Compound	Symmetry	Method	DOS near EF (about ±0.4 eV) [states/eV per atom]
triclinic nickel antimonide Ni5Sb2	P-1	r2SCAN+rVV10	0.717